{"compound": "monoclinic ordered Ba2.5Sr2.5Mg", "space_group": "C2/m, #12", "system": "Na at the Sr position (Na_Sr) (13-fold site), substituted fraction x = 1/15", "method": "WC", "near-Fermi-level density of states (DOS, window half-width ≈ 0.4 eV) [states/eV per atom]": 1.208}
{"compound": "tetragonal HfUN2", "space_group": "P4/mmm, #123", "method": "MACE-MPA-0 (machine-learned potential)", "VRH shear modulus G [GPa]": 96.49, "modulus of elasticity (Hill average) [GPa]": 256.1, "UN–HfN mixing energy (Fm-3m endmembers as reference) [meV/atom]": 19.68, "polycrystalline Poisson's ratio ν (Hill average)": 0.327, "longitudinal sound velocity vl (polycrystalline) [km s⁻¹]": 5.175, "transverse elastic wave velocity in the polycrystal [km s⁻¹]": 2.622}